DFT results

[HSE] MgGeO3 (space group P2_1/m): high-frequency dielectric constant = 2.86, refr. index = 1.69, birefringence δ = 0.085, reflectance R (hν < Eg) = 0.066, electronic part of the polarisability (αel) = 5.42 Å³ per formula unit; vs observed: MgGeO3 (phase not stated): refractive index 1.759 (at 589 nm, greatest principal value)
[HSE] M'-fergusonite ErTaO4: high-frequency dielectric constant = 4.11, refr. index = 2.03, birefringence δ = 0.081, reflectance R (hν < Eg) = 0.115, electronic part of the polarisability (αel) = 8.73 Å³ per formula unit
[r2SCAN and r2SCAN+rVV10] K3BP2 (space group C2/c): high-frequency dielectric constant = 4.05, ε_ion = 4.04, refr. index = 2.01, birefringence δ = 0.478, reflectance R (hν < Eg) = 0.113, electronic part of the polarisability (αel) = 20.5 Å³ per formula unit
[r2SCAN+U+rVV10 and HSE06] CrSiF6·4H2O (space group P21/c): high-frequency dielectric constant = 2.07, ε_ion = 3.00, refr. index = 1.44, birefringence δ = 0.045, reflectance R (hν < Eg) = 0.032, electronic part of the polarisability (αel) = 11.1 Å³ per formula unit
[r²SCAN] As2O5 (space group P41212): high-frequency dielectric constant = 3.37, ε_ion = 5.59, refr. index = 1.83, birefringence δ = 0.048, reflectance R (hν < Eg) = 0.087, electronic part of the polarisability (αel) = 9.04 Å³ per formula unit
[r2SCAN and HSE06] Sc3CrS6 (space group R-3): high-frequency dielectric constant = 7.31, ε_ion = 9.63, refr. index = 2.70, birefringence δ = 0.014, reflectance R (hν < Eg) = 0.212, electronic part of the polarisability (αel) = 32.7 Å³ per formula unit
[HSE] Ba5Sb4 (space group Cmce): high-frequency dielectric constant = 9.09, refr. index = 3.02, birefringence δ = 0.012, reflectance R (hν < Eg) = 0.252, electronic part of the polarisability (αel) = 63.8 Å³ per formula unit
[r²SCAN] AgSeF5 (space group Cc): high-frequency dielectric constant = 2.64, refr. index = 1.62, birefringence δ = 0.142, reflectance R (hν < Eg) = 0.057, electronic part of the polarisability (αel) = 8.51 Å³ per formula unit, maximum polar-mode LO frequency ωLO = 686 1/cm
[HSE] Pb2NiWO6 (space group Fm-3m): high-frequency dielectric constant = 6.00, refr. index = 2.45, birefringence δ = 0.000, reflectance R (hν < Eg) = 0.177, electronic part of the polarisability (αel) = 18.8 Å³ per formula unit
[HSE] Rb2Ba6Sb5HO (space group I4/mcm): high-frequency dielectric constant = 6.78, refr. index = 2.60, birefringence δ = 0.268, reflectance R (hν < Eg) = 0.198, electronic part of the polarisability (αel) = 85.8 Å³ per formula unit
[HSE] Pb3SI3Br (space group P2_1/m): high-frequency dielectric constant = 6.41, refr. index = 2.53, birefringence δ = 0.165, reflectance R (hν < Eg) = 0.188, electronic part of the polarisability (αel) = 42.8 Å³ per formula unit
[r²SCAN] Cs3B6H12Se4Br (space group P6_3mc): high-frequency dielectric constant = 3.08, ε_ion = 2.62, refr. index = 1.76, birefringence δ = 0.000, reflectance R (hν < Eg) = 0.075, electronic part of the polarisability (αel) = 43.3 Å³ per formula unit
[r2SCAN+U+rVV10 and HSE06] CoAuF6 (space group P-1): high-frequency dielectric constant = 2.92, ε_ion = 3.28, refr. index = 1.71, birefringence δ = 0.220, reflectance R (hν < Eg) = 0.068, electronic part of the polarisability (αel) = 9.70 Å³ per formula unit
[r2SCAN+U and HSE06] CuMnVO4 (space group Cmcm): high-frequency dielectric constant = 5.20, ε_ion = 11.0, refr. index = 2.28, birefringence δ = 0.287, reflectance R (hν < Eg) = 0.152, electronic part of the polarisability (αel) = 11.3 Å³ per formula unit
[HSE] MgZnTe2 (space group P-4m2): high-frequency dielectric constant = 6.07, refr. index = 2.46, birefringence δ = 0.024, reflectance R (hν < Eg) = 0.179, electronic part of the polarisability (αel) = 18.4 Å³ per formula unit
[r²SCAN] BaLaScO4 (space group I4mm) (remark: has imaginary modes): high-frequency dielectric constant = 4.46, refr. index = 2.11, birefringence δ = 0.057, reflectance R (hν < Eg) = 0.128, electronic part of the polarisability (αel) = 13.7 Å³ per formula unit, maximum polar-mode LO frequency ωLO = 670 1/cm